First-principles data

Q: What does PBE0-D3(BJ)//ωB97X-D3(BJ) give for the gas-phase dissociation SiF2(SMe) → SiF(SMe) + F (remark: not checked against measurements)?
A: The bond dissociation energy D_0 is 4.62 eV.